Calculated properties

At the r²SCAN level, the neutral V_O defect (next to 1 Ti) in monoclinic TiBaO3 in #6 (supercell of 30 atoms) shows a net spin moment of the cell of 1.951 μB and a largest spin moment on one atom of 0.227 μB. At the PBEsol level, hexagonal La3CSb in #194 shows a bulk modulus of 53 GPa. According to PET-OMat-S (machine-learned potential), LiAuC2 in P-6m2 has a formation energy of 0.15 eV/atom. At the r²SCAN level, tetragonal Cu2Ni2MoNb3 in #99 shows a lattice constant a of 4.525 Å, a lattice constant c of 5.635 Å, a density of 8.912 g/cm³, a mean distance to the nearest neighbour of 2.578 Å and a mean distance from Ni to its 14 nearest neighbours of 2.804 Å. According to SevenNet-0 (machine-learned potential), Y5Rh2O12 in C2/m has a shear modulus (Hill average) of 50.60 GPa, a Young's modulus (Hill average) of 136.1 GPa, a highest zone-centre vibration of the computed cell of 564.2 cm⁻¹, a Poisson's ratio (Hill average) of 0.345, a longitudinal speed of sound in a polycrystal of 6.252 km/s and a transverse speed of sound in a polycrystal of 3.040 km/s. At the HSE06 level, the Cr_Fe defect in orthorhombic In5FeSc in #47 (substitution level 1/4) shows a density of states within about 0.4 eV of the Fermi level of 0.343 states/eV per atom, a spin polarisation near the Fermi level of -5.44 %, a net spin moment of the cell of 1.665 μB and a largest spin moment on one atom of 3.938 μB. According to MACE-MPA-0+D3(BJ) (machine-learned potential), the (001) surface of KAl2NbO6 in C2/c (8.5 Å film) has a surface energy of 1.17 J/m2. According to PET-OMat-S (machine-learned potential), tetragonal PdRh4Ta5 in #123 has a bulk modulus of 219 GPa.